Within DD-RSH-CAM, the point defect C_{Si} in Si2ON2 in Cmc2_1, orthorhombic (remark: further charges may be stable) is found to have a transition level above valence band (0/-2) of 6.30 eV and a transition level below conduction band (0/-2) of 1.83 eV.